Calculated properties

## monoclinic YSbS3 [#11]
r²SCAN+rVV10 shifted to the HSE06 gap results
refractive index (589 nm, 23° from c): 3.14
index of refraction at 589 nm along a principal axis tilted 19° from a: 3.59
refractive index along the b axis at 589 nm: 3.60

## monoclinic NiMn2Cl6 [#12]
r²SCAN+U+rVV10 shifted to the HSE06 gap results
index of refraction at 589 nm along a principal axis tilted 30° from a: 1.83
refractive index along the b axis at 589 nm: 1.89
refractive index (589 nm, 44° from c): 1.89

## monoclinic VAsO4 [#14]
r²SCAN shifted to the HSE06 gap results
index of refraction at 589 nm along a principal axis tilted 8° from a: 1.95
refractive index along the b axis at 589 nm: 2.02
refractive index approximately perpendicular to (001) at a wavelength of 589 nm: 2.09

## Y9InSi3S21 [R3]
r²SCAN shifted to the HSE06 gap results
refractive index at 589 nm (E ⊥ c): 2.65
index of refraction for c-polarized light (589 nm): 2.66

## monoclinic Ba2SnIr3O12 [#5]
r²SCAN shifted to the HSE06 gap results
refractive index along the b axis at 589 nm: 2.33
refractive index (589 nm, 58° from c): 2.44
index of refraction at 589 nm along a principal axis tilted 22° from a: 2.09

## triclinic C18H15Cl6NO5 [#1]
r²SCAN+rVV10 shifted to the HSE06 gap results
refractive index at 589 nm for light polarized at 13° to b: 1.58
index of refraction at 589 nm along a principal axis tilted 49° from a: 1.87
refractive index (589 nm, 28° from c): 1.96

## monoclinic SrAgScTe3 [#12]
r²SCAN+rVV10 shifted to the HSE06 gap results
refractive index approximately perpendicular to (001) at a wavelength of 589 nm: 3.66
refractive index along the b axis at 589 nm: 3.83
index of refraction at 589 nm along a principal axis tilted 5° from a: 3.84

## orthorhombic SrGdCuTe3 [#63]
r²SCAN+rVV10 shifted to the HSE06 gap results
refractive index na at 589 nm: 3.33
refractive index along the b axis at 589 nm: 3.27
index of refraction for c-polarized light (589 nm): 3.46

## monoclinic TlSb3S5 [#14]
r²SCAN+rVV10 shifted to the HSE06 gap results
index of refraction at 589 nm along a principal axis tilted 18° from a: 3.51
refractive index along the b axis at 589 nm: 3.63
refractive index (589 nm, 41° from c): 4.28

## tetragonal ZnIn2Te4 [#121]
r²SCAN+rVV10 shifted to the HSE06 gap results
refractive index at 589 nm (E ⊥ c): 3.38
index of refraction for c-polarized light (589 nm): 3.58

## monoclinic Na4FeO3 [#9]
r²SCAN+U shifted to the HSE06 gap results
refractive index along the b axis at 589 nm: 1.80
index of refraction at 589 nm along a principal axis tilted 38° from a: 1.82
refractive index (589 nm, 14° from c): 1.88

## monoclinic C2H9N2O5PTi [#14]
r²SCAN+U+rVV10 shifted to the HSE06 gap results
refractive index (589 nm, 43° from c): 1.73
index of refraction at 589 nm along a principal axis tilted 32° from a: 1.76
refractive index along the b axis at 589 nm: 1.90

## orthorhombic NaPdGaO4 [#74]
r²SCAN shifted to the HSE06 gap results
refractive index na at 589 nm: 2.20
refractive index along the b axis at 589 nm: 2.52
index of refraction for c-polarized light (589 nm): 2.37

## monoclinic Pb2Sn3S8 [#12]
r²SCAN+rVV10 shifted to the HSE06 gap results
index of refraction at 589 nm along a principal axis tilted 26° from a: 3.11
refractive index along the b axis at 589 nm: 3.20
refractive index (589 nm, 45° from c): 3.31

## monoclinic CsPbVS4 [#11]
r²SCAN+rVV10 shifted to the HSE06 gap results
refractive index approximately perpendicular to (001) at a wavelength of 589 nm: 2.57
refractive index along the b axis at 589 nm: 2.74
index of refraction at 589 nm along a principal axis tilted 5° from a: 2.94

## monoclinic Ca3P3N7 [#13]
r²SCAN shifted to the HSE06 gap results
refractive index approximately perpendicular to (001) at a wavelength of 589 nm: 2.07
refractive index along the b axis at 589 nm: 2.07
index of refraction at 589 nm along a principal axis tilted 3° from a: 2.13